Simulation summary

At the r2SCAN molecular dynamics level, a recoiling W atom in WS2 (2H polytype, bonded to 6 S, 150-atom cell at 0 K, at r2SCAN+rVV10's lattice, kicked along [-1 0.5 0.5 0.29], 24° from pointing at a bonded neighbour, on a line that passes 1.0 Å from the S atom 2.2 Å ahead, one trajectory after a recoil of 20.6 eV) shows a kinetic energy of the struck atom (at 92.96 fs) of 2.50 eV, a kinetic energy of the struck atom (at 141.52 fs) of 0.82 eV, a kinetic energy of the struck atom (at 210.48 fs) of 0.55 eV, a kinetic energy of the struck atom (at 313.69 fs) of 0.08 eV, a kinetic energy of the struck atom (at 472.55 fs) of 0.04 eV and a kinetic energy of the struck atom (at 706.11 fs) of 0.18 eV.
At the r2SCAN molecular dynamics level, the W PKA in WSe2 (2H polytype, coordination 6 to Se, 150-atom box at 0 K, r2SCAN+rVV10-relaxed lattice, recoil direction about 3° from [-1010], 38° away from a neighbour bond, impact parameter 1.6 Å relative to the W atom 2.9 Å ahead, single 42.8 eV recoil trajectory) shows a kinetic energy of the struck atom (at 1060.85 fs) of 0.68 eV and a kinetic energy of the struck atom (at 1585.16 fs) of 0.10 eV.
According to r2SCAN molecular dynamics, the Ga PKA in cubic GaP (F-43m) (E_PKA = 9.95 eV, single run, coordination 4 P, 144-atom box, 0 K, recoil angle ≈3° to [-1-1-1] and 68° to a PKA-to-neighbor bond vector, impact parameter b = 2.1 Å for P 4.0 Å ahead) has a kinetic energy of the struck atom (at 650.97 fs) of 0.05 eV.
At the r2SCAN molecular dynamics level, the N PKA in cubic BN (F-43m) (primary knock-on atom with 4 bonds to B, initial kinetic energy 29.7 eV, directed along [0.17 -1 0.01], 48° from head-on with a bonded neighbor, aimed 0.6 Å wide of the N atom 3.6 Å ahead, one 184-atom simulation at 0 K) shows a kinetic energy of the struck atom (at 26.17 fs) of 0.29 eV, a kinetic energy of the struck atom (at 40.4 fs) of 0.58 eV, a kinetic energy of the struck atom (at 58.54 fs) of 0.28 eV, a kinetic energy of the struck atom (at 88.59 fs) of 0.12 eV and a kinetic energy of the struck atom (at 130.35 fs) of 0.31 eV.